| Crystal | System | Method | Remark | Log10 of the rate of crossing the barrier in s⁻¹ (from the gas at 1 Torr, per free site, 1100 °C) | Log10 of the rate of crossing the barrier in s⁻¹ (from the gas at 1 Torr, per free site, 1350 °C) | Log10 of the rate of crossing the barrier in s⁻¹ (from the gas at 1 Torr, per free site, 1600 °C) |
|---|---|---|---|---|---|---|
| otherwise H-terminated 4H-SiC(0001) with bilayer steps | reaction H2(g) + Cl* → H* + HCl(g) (exchange with a surface group; the two bonds swap partners) at a surface C atom at a step's edge, H on an adjacent C, 2.62 nm² surface cell | transition-state theory on r²SCAN+rVV10 | not checked against measurements; other bonds change too | -4.2 | -2.7 | -1.6 |